Simulation summary

Compound	Space group	System	Method	ΔV/V [%]
BaO	P6_3/mmc	at 4 gigapascals	DFT (r2SCAN)	-5.619
SrCsH2F	P4/mmm	at 0.5 gigapascals	DFT (r2SCAN)	-1.889
LiO	P4_2/mnm	at 12 gigapascals	DFT (r2SCAN)	-18.83
AlB2N3	P3m1	at 5 gigapascals	DFT (r2SCAN)	-1.633